Calculated properties

Q: What does rev-vdW-DF2 give for the reaction Mo((CH3)3CN)2(N(CH3)2)2* → Mo((CH3)3CN)2(CH3NCH2)(N(CH3)2)* + H* on Mo(110) precovered with 4.6 O per nm² (1.75 nm² cell)?
A: The TS C···H distance (bond cleavage) is 1.62 Å, the imaginary frequency of the transition state (magnitude, rigid slab) is 868 1/cm, the net charge on the adsorbate at the saddle point (Bader partitioning) is -1.59 e and the zero-point energy contribution to the forward activation barrier is -0.15 eV.

Q: What does rev-vdW-DF2 give for H loss from cyclo[CH(O)CHCH2CH2CHCH]* to the surface, giving cyclo[CH(O)CHCH2CHCHCH]* + H*, on Ir(111)?
A: The TS C···H distance (bond cleavage) is 1.45 Å, the imaginary frequency of the transition state (magnitude, rigid slab) is 715 1/cm, the net charge on the adsorbate at the saddle point (Bader partitioning) is -0.42 e and the zero-point energy contribution to the forward activation barrier is -0.11 eV.

Task: estimate the rev-vdW-DF2 result for the reaction cyclo[C(CHCH2)CCCHCH]* → cyclo[C(CHCH)CCCHCH]* + H* on Ru(10-15).
Answer: TS C···H distance (bond cleavage) 1.61 Å, imaginary frequency of the transition state (magnitude, rigid slab) 921 1/cm, net charge on the adsorbate at the saddle point (Bader partitioning) -1.21 e and zero-point energy contribution to the forward activation barrier -0.16 eV

Task: estimate the rev-vdW-DF2 result for the reaction CH2CHC(O)CHCHC* + O* → CH2CHC(O)CHCC* + OH* on Rh(211).
Answer: TS C···H distance (bond cleavage) 1.43 Å, length of the forming H-O bond in the transition state 1.24 Å, imaginary frequency of the transition state (magnitude, rigid slab) 1645 1/cm, net charge on the adsorbate at the saddle point (Bader partitioning) -1.45 e and zero-point energy contribution to the forward activation barrier -0.18 eV